Computed values

compound & case & functional & remark & result \\
\hline
a-InGaZnO$_{4}$ at a low density of 5.24 g/cm³ & Ga atom (bonded to 4 O at 1.79 to 1.90 Å) (the higher in coupling of 2 such), defect-free, melt-quenched sample 3 & HSE06 on r²SCAN geometries & such values missed their lab check; a learned potential made the glass & NQCC C_Q for Ga-71 15.7 MHz \\
amorphous indium gallium zinc oxide with an atomic ratio of In:Ga:Zn = 1:3:2 & Ga atom (bonded to 5 O; 3.12 Å from the defect) at interstitial H (charge +1; as a hydroxyl; nearest metals Zn at 2.4 Å, In at 2.5 Å, In at 2.8 Å, Ga at 2.9 Å and Zn at 2.9 Å) & r2SCAN meta-GGA & such values missed their lab check; a learned potential made the glass; the sign means little, as η is near 1 & NQCC C_Q for Ga-71 12.2 MHz; η$_{Q}$ 0.93 \\